Calculated properties

bare Ru(0001), ordered monolayer of the phosphonic acid C12H27O3P (R-PO(OH)2 → RPO3* + H2, R = dodecyl), 3.17 molecules per nm², 1 per cell | r²SCAN+rVV10 on rev-vdW-DF2 geometries (remark: this kind of calculation missed its lab check; such changes were mostly too negative) | WF shift vs. uncoated substrate: -0.91 eV
bare m-HfO2(-111) surface, ordered monolayer of the phosphonic acid C11H23O3P (R-PO(OH)2 → RPO3H* + H*, R = undec-10-enyl, H* on a surface anion), packing density 2.29 molecules/nm², 1 per supercell | optB88-vdW on rev-vdW-DF2 geometries (remark: this kind of calculation missed its lab check; such changes were mostly too negative; protons moved, so the layer isn't quite the equation's product) | work function shift relative to the uncoated surface, from the vacuum potential step in the absence of band bending: -1.12 eV
(0001) plane of low quartz (α-SiO2) with a silanol number of 9.7 OH/nm² (all geminal), ordered monolayer of the aminosilane C16H21NSi (O-H* + R-SiMe2(NMe2) → O-SiMe2R* + HNMe2, R = biphenyl-4-yl), packing density 2.44 molecules/nm², 2 per supercell | BEEF-vdW on rev-vdW-DF2 geometries (remark: this kind of calculation missed its lab check; such changes were mostly too negative; includes a rearrangement of the surface) | work function shift relative to the uncoated surface, from the vacuum potential step in the absence of band bending: -0.46 eV
hydroxylated α-Al2O3(0001), with 15.3 bridging OH per nm², ordered monolayer of the silanetriol C6H8O3Si (O-H* + R-Si(OH)3 → O-Si(OH)2R* + H2O, R = phenyl), 3.41 molecules per nm², 2 per cell | r²SCAN+rVV10 on rev-vdW-DF2 geometries (remark: this kind of calculation missed its lab check; such changes were mostly too negative; the silanes aren't cross-linked) | work function shift relative to the uncoated surface, from the vacuum potential step in the absence of band bending: 0.35 eV
bare (110)-oriented molybdenum surface, ordered monolayer of the alcohol C18H38O (R-OH → RO* + ½ H2, R = octadecyl), packing density 4.77 molecules/nm², 1 per supercell | optB88-vdW on rev-vdW-DF2 geometries (remark: this kind of calculation missed its lab check; such changes were mostly too negative; noisy by about 0.05 eV) | WF shift vs. uncoated substrate: -2.09 eV
bare anatase TiO2(101) slab, ordered monolayer of the alcohol C8H18O (R-OH → RO* + H*, R = octyl, H* on a surface anion), packing density 3.45 molecules/nm², 2 per supercell | r²SCAN+rVV10 on rev-vdW-DF2 geometries (remark: this kind of calculation missed its lab check; such changes were mostly too negative; protons moved, so the layer isn't quite the equation's product) | work function shift relative to the uncoated surface, from the vacuum potential step in the absence of band bending: -1.44 eV
bare (100)-oriented copper surface, ordered monolayer of the thiol C8H18S (R-SH → RS* + ½ H2, R = octyl), packing density 5.26 molecules/nm², 2 per supercell | rev-vdW-DF2 (remark: this kind of calculation missed its lab check; without the metal adatoms that real thiolates bind; such changes were mostly too negative) | WF shift vs. uncoated substrate: -1.75 eV
bare TiN(100), ordered monolayer of the phosphonic acid C18H39O3P (R-PO(OH)2 → RPO3* + H2, R = octadecyl), 4.48 molecules per nm², 2 per cell | rev-vdW-DF2 (remark: this kind of calculation missed its lab check; such changes were mostly too negative; includes a rearrangement of the surface) | WF shift vs. uncoated substrate: 0.60 eV